Simulation summary

DFT (PBEsol) predicts that polar o-ZrO$_2$ with 6.25% of the cations replaced by B and 1.56% of the O sites left vacant as compensation (0 GPa, one Zr$_{30}$B$_2$O$_{63}$ quasirandom supercell, spatially uniform +P to −P switching, tetragonal pathway) (remark: not checked against measurements; the tetragonal structure is distorted) has an energy of the reversed state relative to the start, with the dopants left in place of 6.5 meV per formula unit and a spontaneous polarization (half the charge switched along c) of 46.3 μC/cm².

r2SCAN+rVV10 gives Ce-doped polar orthorhombic Hf$_{0.5}$Zr$_{0.5}$O$_2$ (Pca2₁) with Ce on 3.12% of cation sites (stress-free boundary conditions, one quasirandom Zr$_{16}$Hf$_{15}$CeO$_{64}$ simulation cell, whole-cell polarization switching that swaps polar and spacer layers) (remark: not checked against measurements) an energy of the reversed state relative to the start, with the dopants left in place of -0.5 meV per formula unit and a spontaneous polarization (half the charge switched along c) of 52.7 μC/cm².

r2SCAN+rVV10 predicts that polar orthorhombic (Pca21) HfO2 with Si on 6.25% of the cation sites, with the dopants filling adjacent cation planes in turn, normal to the polar phase's c axis (stress-free, Hf30Si2O64 cell, uniform polarization reversal with the polar and spacer layers swapping roles) (remark: not checked against measurements) has an energy of the reversed state relative to the start, with the dopants left in place of -13.8 meV per formula unit and a spontaneous polarization (half the charge switched along c) of 45.9 μC/cm².

DFT-LDA predicts that polar orthorhombic (Pca21) Hf0.5Zr0.5O2 with Gd on 6.25% of the cation sites and compensating vacancies on 1.56% of the O sites ((001) film at +3% biaxial strain, one quasi-random Hf15Zr15Gd2O63 cell, uniform polarization reversal through the tetragonal structure) (remark: not checked against measurements; the tetragonal structure is no minimum here, so the path may pass by others) has an energy of the reversed state relative to the start, with the dopants left in place of 16.4 meV per formula unit and a spontaneous polarization (half the charge switched along c) of 42.1 μC/cm².